CdCu₂GeTeS₃ in Cm by r²SCAN -> binding energy E_b of the Frohlich hole polaron 13 meV, Fröhlich polaron binding energy E_p (electron) 5 meV
Sn₂FeBaF₈ in P-1 by r2SCAN+U -> maximum phonon wavenumber 521 1/cm, frequency of the uppermost LO branch as q → 0 521 1/cm, first moment of the normalized phonon density of states 200 1/cm, Debye temperature θ_D from the average phonon frequency 383 K, widest phononic band gap 0 1/cm, vibrational zero-point energy 37.2 meV atom⁻¹
V₃Mn₂O₈ in C2/m by HSE -> high-frequency dielectric constant ε_∞ 5.22, n 2.28, refractive index anisotropy (Δn) 0.415, normal-incidence reflectivity from ε_∞ 0.153, α_el 19.9 Å³ per formula unit
6H-perovskite Ru₂NiBa₃O₉, at T = 300 K by r2SCAN+U -> median free path ℓ of the phonons that carry heat 25 nm, median velocity of the phonons responsible for heat conduction 2.7 km/s, median lifetime of heat-carrying phonons 9.4 ps
AlScTe₃ in Ama2 by r2SCAN+rVV10 and r2SCAN -> mean longitudinal optical phonon energy 30 meV
Rh2WO6 in P42/mnm, electrons by r2SCAN with spin–orbit coupling (remark: The undoped crystal's own electrons and holes change the coefficient by 10 μV/K or more up to 10¹⁹ per cm³ at 300 K, up to 10²⁰ at 600 K and up to 10²⁰ at 900 K, and the second set's often at heavier doping and lower temperature too. Those values hang on the gap, and on giving electrons and holes the same relaxation time. r2SCAN usually makes a gap too narrow. HSE06 gives these bands a gap of 1.21 eV) -> thermoelectric power at 900 K and a carrier density of 1e+18 cm⁻³ -70 uV/K, thermoelectric power at 900 K and a carrier density of 1e+19 cm⁻³ -72 uV/K, thermoelectric power at 900 K and a carrier density of 1e+20 cm⁻³ -88 uV/K, thermoelectric power at 900 K and a carrier density of 1e+21 cm⁻³ -128 uV/K
TiInCoS₃ in P2₁/m by r2SCAN and PBEsol+U -> high-frequency dielectric constant ε_∞ 14.6, phonon contribution to the static permittivity 17.3, n 3.82, refractive index anisotropy (Δn) 0.638, normal-incidence reflectivity from ε_∞ 0.342, α_el 24.0 Å³ per formula unit
Ruddlesden-Popper barium orthostannate, conduction electrons by HSE06 with spin–orbit coupling -> thermoelectric power at 600 K and a carrier density of 1e+18 cm⁻³ -459 uV/K, thermoelectric power at 600 K and a carrier density of 1e+19 cm⁻³ -265 uV/K, thermoelectric power at 600 K and a carrier density of 1e+20 cm⁻³ -101 uV/K
AuSeO₃ in P-1, p-type conduction by HSE06 with spin–orbit coupling -> thermoelectric power at 300 K and a carrier density of 1e+18 cm⁻³ 664 uV/K, thermoelectric power at 300 K and a carrier density of 1e+19 cm⁻³ 466 uV/K, thermoelectric power at 300 K and a carrier density of 1e+20 cm⁻³ 268 uV/K, thermoelectric power at 300 K and a carrier density of 1e+21 cm⁻³ 87 uV/K
Ag2CdSiS4 in Pmn21 by r²SCAN -> dE_g/dT at 300 K -0.45 meV/K, energy gap shift due to zero-point motion -114 meV, vibrational correction to the energy gap at 300 K including zero-point motion -203 meV, ΔE_g (0 K → 300 K) -89 meV, average high-frequency dielectric constant ε_∞ 5.80
FeRb₃O₃ in C2/m, at T = 300 K by r2SCAN+U -> median free path ℓ of the phonons that carry heat 6.0 nm, median velocity of the phonons responsible for heat conduction 1.9 km/s, median lifetime of heat-carrying phonons 3.2 ps
CdMg₃Te₄ in P-43m, Te 3d XPS peak, reference: NiTe2, in space group 164 by r²SCAN -> E_B measured from E_VBM 571.60 eV, core-level binding energy shift -1.02 eV, initial-state contribution to the core-level shift -2.32 eV, relaxation contribution to the binding energy shift 1.30 eV
Ba₃P₁₄ in P2₁/c, p-type conduction by r2SCAN with spin–orbit coupling -> thermoelectric power at 600 K and a carrier density of 1e+18 cm⁻³ 714 uV/K, thermoelectric power at 600 K and a carrier density of 1e+19 cm⁻³ 515 uV/K, thermoelectric power at 600 K and a carrier density of 1e+20 cm⁻³ 319 uV/K, thermoelectric power at 600 K and a carrier density of 1e+21 cm⁻³ 132 uV/K
NiV2O6 in C2/m by r2SCAN+U and HSE06 -> frequency of the highest polar LO mode 1004 1/cm
LaYZn2As2O2 in P4mm, at 300 K by r²SCAN -> lattice thermal conductivity (κ_l) along [100] 6.2 W m⁻¹ K⁻¹, κ_L along b 6.2 W m⁻¹ K⁻¹, lattice thermal conductivity along [001] 2.2 W m⁻¹ K⁻¹
MnLa₄OSe₆ in P6₃mc by r²SCAN -> root-mean-square displacement of La along one axis at 0 K 0.039 Å, root-mean-square displacement of Mn along one axis at 0 K 0.054 Å, root-mean-square displacement of O along one axis at 0 K 0.059 Å, root-mean-square displacement of Se along one axis at 0 K 0.045 Å